Calculated properties

DD-PBE0 on HSE06 geometries gives Cl at the O position in monoclinic zirconium(IV) oxide (charge 0, spin 1/2, on the O site with 3 Zr at a mean 2.09 Å, about C1 symmetry, nucleus: Zr with 7 O at 2.03 to 2.32 Å, 4.02 Å from the atom with the most spin) (remark: not checked against measurements) a quadrupole coupling eQVzz/h of ⁹¹Zr of -26.8 MHz.

DD-PBE0 on HSE06 geometries gives Al on Hf's site in HfZrO4 [Pc] (polar orthorhombic phase, Hf and Zr in alternate (001) planes, charge +1, spin 1, about C1 symmetry, nucleus: Zr with 7 O at 2.04 to 2.29 Å, 3.8 Å from the atom with the most spin) (remark: a lower, rearranged state exists) a quadrupole coupling eQVzz/h of ⁹¹Zr of -16.6 MHz and a net spin on the atom (in its Voronoi cell) of -0.008 electrons.